Ga₅P₄Sb (space group Cm) / PBEsol (remark: without LO-TO splitting) / top optical phonon: 372 cm-1
NaLi₃Zr₂Se₆ (space group C2) / r2SCAN / static permittivity: 28.8
TiZnGe (space group P-6m2) / r2SCAN (remark: without LO-TO splitting) / top optical phonon: 258 cm-1
Ni2In-type CaH2 (space group P63/mmc), started as P63/mmc / TPSS / energy relative to the Pnma structure: 52.08 meV/atom